Calculated properties

Q: What does HSE06 give for Co₂CrVTa₂ (C2/m)?
A: The bulk elastic modulus is 258 GPa.

Q: What does PBEsol give for Bi₂Al₃SbO₆ (C2/m)?
A: The bulk elastic modulus is 148 GPa.